First-principles data

| Compound | Symmetry | Functional | Remark | Result |
|---|---|---|---|---|
| lanthanum dititanate | C2/m, #12 | MACE-MPA-0 (machine-learned potential) | - | shear modulus (Hill average) 25.92 GPa; Young's modulus (Hill average) 71.31 GPa; Poisson's ratio (Hill average) 0.376; longitudinal speed of sound in a polycrystal 5.486 km/s; transverse speed of sound in a polycrystal 2.447 km/s; elastic Debye temperature 320.1 K |
| Ag3ZnAl6 | P-3m1, #164 | PET-OMAD-S (machine-learned potential) | doubtful: the cell is unstable against strain in DFT | shear modulus (Hill average) 26.18 GPa; Young's modulus (Hill average) 71.98 GPa; elastic constant C11 131.4 GPa; elastic constant C12 73.66 GPa; elastic constant C13 71.90 GPa; elastic constant C33 167.6 GPa |
| ordered Hf0.75Zr0.25IrNi | Cm, #8 | PET-OMat-S (machine-learned potential) | - | shear modulus (Hill average) 64.32 GPa; Young's modulus (Hill average) 173.9 GPa; highest zone-centre vibration of the computed cell 250.8 cm⁻¹; energy of mixing from HfIrNi and ZrIrNi in the Cmcm structure 0.557 meV/atom; Poisson's ratio (Hill average) 0.352; longitudinal speed of sound in a polycrystal 4.454 km/s |
| Zr3Hf2TiGeSi2 | Amm2 | PET-MAD-S 1.6 (machine-learned potential) | - | shear modulus (Hill average) 65.80 GPa; Young's modulus (Hill average) 166.8 GPa; highest zone-centre vibration of the computed cell 320.3 cm⁻¹; energy of mixing from Zr3Ti3GeSi2 and Zr3Hf3GeSi2 in the P-62m structure 2.449 meV/atom; Poisson's ratio (Hill average) 0.267; longitudinal speed of sound in a polycrystal 5.147 km/s |
| Sr2La4Sn3O2 | I4/mmm, #139 | MACE-MPA-0 (machine-learned potential) | - | shear modulus (Hill average) 23.61 GPa; Young's modulus (Hill average) 60.88 GPa; elastic constant C11 75.34 GPa; elastic constant C12 46.24 GPa; elastic constant C13 28.45 GPa; elastic constant C33 77.36 GPa |
| Ti6CoCu | I4/mmm | EAM (force field) | - | shear modulus (Hill average) 34.70 GPa; Young's modulus (Hill average) 94.57 GPa; elastic constant C11 182.6 GPa; elastic constant C12 45.63 GPa; elastic constant C13 112.4 GPa; elastic constant C33 131.7 GPa |
| Co4Pt3Pd2Ni | P4/mmm | EAM (force field) | - | shear modulus (Hill average) 64.05 GPa; Young's modulus (Hill average) 174.5 GPa; elastic constant C11 314.4 GPa; elastic constant C12 140.5 GPa; elastic constant C13 188.3 GPa; elastic constant C33 240.5 GPa |
| Pd3As2 | Ibam, #72 | PET-MAD-S 1.6 (machine-learned potential) | - | shear modulus (Hill average) 39.84 GPa; Young's modulus (Hill average) 108.8 GPa; Poisson's ratio (Hill average) 0.366; longitudinal speed of sound in a polycrystal 4.486 km/s; transverse speed of sound in a polycrystal 2.061 km/s; elastic Debye temperature 271.0 K |
| AgIr2Cu21 | P2/m, #10 | PET-MAD-S 1.6 (machine-learned potential) | - | shear modulus (Hill average) 56.90 GPa; Young's modulus (Hill average) 151.1 GPa; highest zone-centre vibration of the computed cell 243.9 cm⁻¹; energy of mixing from AgCu7 and IrCu7 in the Pmmm structure -0.012 meV/atom; Poisson's ratio (Hill average) 0.328; longitudinal speed of sound in a polycrystal 4.600 km/s |
| Sr4SbAsBr2 | I-4m2, #119 | SevenNet-0 (machine-learned potential) | - | shear modulus (Hill average) 13.82 GPa; Young's modulus (Hill average) 37.21 GPa; highest zone-centre vibration of the computed cell 164.2 cm⁻¹; energy of mixing from Sr2SbBr and Sr2AsBr in the I41/amd structure 8.952 meV/atom; Poisson's ratio (Hill average) 0.346; longitudinal speed of sound in a polycrystal 3.737 km/s |
| Mn2PtNi6 | C2/m | PET-OMat-S (machine-learned potential) | - | shear modulus (Hill average) 95.78 GPa; Young's modulus (Hill average) 244.3 GPa; highest zone-centre vibration of the computed cell 315.9 cm⁻¹; Poisson's ratio (Hill average) 0.275; longitudinal speed of sound in a polycrystal 5.346 km/s; transverse speed of sound in a polycrystal 2.977 km/s |
| Ti3Pt2NiSi3 | P3m1 | PET-OMat-S (machine-learned potential) | - | shear modulus (Hill average) 76.16 GPa; Young's modulus (Hill average) 196.9 GPa; elastic constant C11 261.2 GPa; elastic constant C12 108.0 GPa; elastic constant C13 99.95 GPa; elastic constant C33 284.3 GPa |